compound; case; functional; remark; shift of the vacuum level by the adsorbate (relative to the adsorbate-free surface) [eV]
clean m-HfO₂(-111); adsorbed product of the step ZrCl4 → ZrCl3* + Cl*, surface coverage 0.76 nm⁻²; r2SCAN on r2SCAN+rVV10 geometries; the product may have lower forms; 0.67
hydroxylated monoclinic ZrO2(-111), with 4.5 bridging OH per nm²; adsorbed product of the step O-Hf(NMe2)3* + H2O → O-Hf(NMe2)2(OH)* + HNMe2 (earlier: Hf(NMe2)4 binds at O-H and loses NMe2 as HNMe2), coverage 0.75 per nm²; r2SCAN on r2SCAN+rVV10 geometries; the product may have lower forms; -0.21
silicon (100) surface (2×1) whose dimers each carry one hydrogen atom and one OH group, with all the groups on the same side of the row; reacted COS (inserted into a surface Si-Si bond), surface coverage 0.85 nm⁻²; r2SCAN on r2SCAN+rVV10 geometries; "the surface is metastable, as it has a lower form; other products may be lower"; 0.35
ZnO(10-10) (wurtzite, clean surface); adsorbed product of the step MeOH → OMe* + H* (MeOH dissociates at a bond to H), surface coverage 0.75 nm⁻²; r2SCAN on r2SCAN+rVV10 geometries; the product may have lower forms; -0.30
a-SiO₂ capped with 2.1 trimethylsiloxy and 2.1 OH groups per nm²; reacted EtCOOH (turned into C4H9O2 (with CH3 from the slab, on Si)), surface coverage 0.69 nm⁻²; r2SCAN on r2SCAN+rVV10 geometries; "one small patch, and a learned potential made the glass; the surface is metastable, as it has a lower form; other products may be lower"; 0.13
bare alpha-Al₂O₃ (0001); adsorbed product of the step WF5* → WF4* + F* (earlier: WF6 dissociates at its bond to F), surface coverage 0.73 nm⁻²; r2SCAN on r2SCAN+rVV10 geometries; the product may have lower forms; 1.45
hydroxylated bixbyite In2O3(111), with 3.4 bridging OH per nm²; reacted HfCl4 (split into Cl3Hf (on In and O) and Cl (on In)), coverage 0.56 per nm²; r2SCAN on r2SCAN+rVV10 geometries; other products may be lower; 1.33